Computed values

We ran r2SCAN on TcMn4OsZn2C (Pmmm) and found that its magnetic anisotropy field μ₀H_K calculated self-consistently with r²SCAN is 11.1 T, its self-consistent magnetic hardness factor κ at the r2SCAN level is 2.12, its upper bound on (BH)_max from self-consistent r2SCAN is 305 kJ/m³ and its r²SCAN-calculated μ_0M_s is 1.24 T.

When the Ta-Mn-Co compound Ta2Mn3Co (R-3m, no. 166) is calculated with r2SCAN, the magnetic anisotropy field μ₀H_K calculated self-consistently with r²SCAN is 23.3 T, the self-consistent magnetic hardness factor κ at the r2SCAN level is 3.32, the upper bound on (BH)_max from self-consistent r2SCAN is 223 kJ/m³ and the r²SCAN-calculated μ_0M_s is 1.06 T.

When the manganese telluride Mn2Te3 (P-31c, no. 163) is calculated with r2SCAN, the magnetic anisotropy field μ₀H_K calculated self-consistently with r²SCAN is 11.8 T, the self-consistent magnetic hardness factor κ at the r2SCAN level is 2.91, the upper bound on (BH)_max from self-consistent r2SCAN is 97 kJ/m³ and the r²SCAN-calculated μ_0M_s is 0.70 T.

When C14 Fe2Hf (P6_3/mmc, no. 194) is calculated with r2SCAN, the magnetic anisotropy field μ₀H_K calculated self-consistently with r²SCAN is -1.3 T, the self-consistent magnetic hardness factor κ at the r2SCAN level is 0.00, the upper bound on (BH)_max from self-consistent r2SCAN is 0 kJ/m³ and the r²SCAN-calculated μ_0M_s is 0.98 T.

When the iron chromium telluride FeCr3Te6 (P-31c, no. 163) is calculated with r2SCAN, the magnetic anisotropy field μ₀H_K calculated self-consistently with r²SCAN is 17.5 T, the self-consistent magnetic hardness factor κ at the r2SCAN level is 3.91, the upper bound on (BH)_max from self-consistent r2SCAN is 65 kJ/m³ and the r²SCAN-calculated μ_0M_s is 0.57 T.

When the iron carbide Fe9C2 (P321, no. 150) is calculated with r2SCAN, the magnetic anisotropy field μ₀H_K calculated self-consistently with r²SCAN is 3.3 T, the self-consistent magnetic hardness factor κ at the r2SCAN level is 0.86, the upper bound on (BH)_max from self-consistent r2SCAN is 989 kJ/m³ and the r²SCAN-calculated μ_0M_s is 2.23 T.

When the iron cobalt carbide Fe4Co4C (I4/mmm, no. 139) is calculated with r2SCAN, the magnetic anisotropy field μ₀H_K calculated self-consistently with r²SCAN is 0.2 T, the self-consistent magnetic hardness factor κ at the r2SCAN level is 0.19, the upper bound on (BH)_max from self-consistent r2SCAN is 262 kJ/m³ and the r²SCAN-calculated μ_0M_s is 2.20 T.

We ran r2SCAN on MgCr3Te6 (P-31m) and found that its magnetic anisotropy field μ₀H_K calculated self-consistently with r²SCAN is 18.0 T, its self-consistent magnetic hardness factor κ at the r2SCAN level is 4.91, its upper bound on (BH)_max from self-consistent r2SCAN is 28 kJ/m³ and its r²SCAN-calculated μ_0M_s is 0.37 T.